Ni3PdB2 (Pm) by DFT (r2SCAN) → density 8.341 g/cm³, mean distance to the nearest neighbour 2.042 Å, mean distance from Pd to its 3 nearest neighbours 2.174 Å, mean distance from Ni to its 3 nearest neighbours 2.034 Å
Sc8C2TeSeS2 (C2/m, monoclinic) by DFT (r2SCAN) → density 3.716 g/cm³, mean distance to the nearest neighbour 2.403 Å, lattice constant a 12.79 Å, lattice constant b 7.267 Å, lattice constant c 7.639 Å, β of the conventional cell 124.5 °
Li2TiTeO6 (R3, rhombohedral) by hybrid DFT (HSE06) → density 4.427 g/cm³, mean distance to the nearest neighbour 1.931 Å, lattice constant a 5.095 Å, lattice constant c 14.28 Å, mean distance from Li to its 6 nearest neighbours 2.217 Å
Hg2Zn3Cd5S4Se6 (Cm, monoclinic) by DFT (r2SCAN) → density 5.697 g/cm³, mean distance to the nearest neighbour 2.498 Å, lattice constant a 34.14 Å, lattice constant b 4.156 Å, lattice constant c 7.251 Å, β of the conventional cell 93.61 °
Ca3EuP2Br2 (Pm, monoclinic) by DFT (PBEsol) → density 3.884 g/cm³, mean distance to the nearest neighbour 2.892 Å, lattice constant a 7.253 Å, lattice constant b 4.186 Å, lattice constant c 7.365 Å, β of the conventional cell 109.2 °
TaNi2Zn (P4/mmm, tetragonal) by DFT (r2SCAN) → density 11.79 g/cm³, mean distance to the nearest neighbour 2.536 Å, mean distance from Ta to its 12 nearest neighbours 2.699 Å
ScInGa2Al3N7 (Cm, monoclinic) by DFT (r2SCAN) → density 4.762 g/cm³, mean distance to the nearest neighbour 1.932 Å, lattice constant a 10.66 Å, lattice constant b 3.218 Å, lattice constant c 9.768 Å, β of the conventional cell 95.54 °
In2Ga2Te3S (Fmm2, orthorhombic) by DFT (r2SCAN) → density 5.542 g/cm³, mean distance to the nearest neighbour 2.678 Å, lattice constant a 6.585 Å, lattice constant b 11.88 Å, lattice constant c 12.01 Å, mean distance from Te to its 2 nearest neighbours 2.654 Å
Sb2WO6 (C2/m, monoclinic) by DFT (PBEsol) → density 7.040 g/cm³, mean distance to the nearest neighbour 1.962 Å, lattice constant a 16.53 Å, lattice constant b 3.713 Å, lattice constant c 8.268 Å, β of the conventional cell 103.4 °; vs observed: Sb2WO6 (tungstibite, P21212): density = 6.9 g/cm³ (single crystal)
CaRu2S5O (Cm, monoclinic) by DFT (PBEsol) → density 4.817 g/cm³, mean distance to the nearest neighbour 2.153 Å, lattice constant a 6.237 Å, lattice constant b 10.42 Å, lattice constant c 4.442 Å, β of the conventional cell 91.96 °
Mn6Fe2Co (Immm) by DFT (PBEsol) → density 8.665 g/cm³, mean distance to the nearest neighbour 2.386 Å, lattice constant a 2.757 Å, lattice constant b 8.293 Å, lattice constant c 8.387 Å, mean distance from Fe to its 8 nearest neighbours 2.414 Å
Ti3Cu2AgAl9 (R3, rhombohedral) by DFT (r2SCAN) → density 4.059 g/cm³, mean distance to the nearest neighbour 2.579 Å, lattice constant a 7.317 Å, lattice constant c 16.45 Å, mean distance from Cu to its 11 nearest neighbours 2.685 Å, mean distance from Ag to its 11 nearest neighbours 2.762 Å